Simulation summary

Formula & Method & Remark & Result \\
\hline
Si diffusion along the Σ13 (31-40)[0001] symmetric tilt grain boundary in hcp Ru & DFT (PBEsol) & the same calculation in r2SCAN missed its lab check & substitutional silicon energy relative to the most stable silicon state there 0.00 eV; relative stability of the Si_Ru–V_Ru pair (energy above the most stable Si state there) 1.23 eV; E(Si interstitial or interstitialcy) − E(most stable Si state there) 1.38 eV \\
Si diffusion along the Σ11 (113)[1-10] symmetric tilt grain boundary in bcc Mo & DFT (r2SCAN) & this method missed its lab check & substitutional silicon energy relative to the most stable silicon state there 0.00 eV; relative stability of the Si_Mo–V_Mo pair (energy above the most stable Si state there) 1.25 eV; E(Si interstitial or interstitialcy) − E(most stable Si state there) 0.82 eV \\
Si diffusion along the Σ3(112)[1-10] symmetric tilt GB in fcc Rh & RPBE & the same calculation in r2SCAN missed its lab check & substitutional silicon energy relative to the most stable silicon state there 0.00 eV; relative stability of the Si_Rh–V_Rh pair (energy above the most stable Si state there) 1.17 eV; E(Si interstitial or interstitialcy) − E(most stable Si state there) 0.28 eV \\